Calculated properties

crystal & space group & method & ΔE$_f$ [eV per atom] \\
\hline
In4TeSeS2 & P3m1 & r²SCAN+D3(BJ)-ATM & -0.6 \\